Computed values

[PBE0@PBE] Cs2Zn2Cl3Br3 (P-6m2), +1.2% biaxial strain in the (10-10) plane: calculated min. direct gap = 5.439 eV
[PBE0@PBE] CaAl2SnO6 (R32, no. 155), P = 10 GPa: calculated min. direct gap = 3.615 eV
[LDA] SrCaTi2O6 (P4/mmm, no. 123), in the SrCaHf2O6 lattice: calculated min. direct gap = 1.635 eV
[rSCAN] FeSb2S4 (Pnma, no. 62), P = 3 GPa (remark: doubtful): calculated min. direct gap = 0.977 eV
[r²SCAN] Cs2Se (P63/mmc, no. 194), in the Cs2S lattice: calculated min. direct gap = 2.809 eV
[HSE06@PBE] KYZr2O6 (P4/mmm, no. 123): calculated min. direct gap = 4.944 eV
[HSE06@PBE] dolomite-type SrB2SnO6 (R-3): calculated min. direct gap = 5.857 eV
[HSE] AlGaN2 (P3m1, no. 156), in the AlInN2 lattice: calculated min. direct gap = 2.639 eV
[GGA-PBE] CdMg3O4 (P3m1, no. 156): calculated min. direct gap = 1.254 eV
[HSE] GeSi3 (P-6m2, no. 187), biaxially strained by -0.75% in the (11-20) plane: calculated min. direct gap = 1.322 eV
[HSE] Pb2ZrTiO6 (P4mm, no. 99): calculated min. direct gap = 3.825 eV
[HSE] Cs2TlBiBr6 (Fm-3m, no. 225): calculated min. direct gap = 2.326 eV